formula, system, method, shortest defect bond length d_H-Hf from a single-k-point calculation in the 96-site supercell [angstrom]
hafnon (hafnium silicate), "H_{i}–V_{O} center, charge state -2, C1 symmetry", RPBE at r2SCAN's lattice, 1.876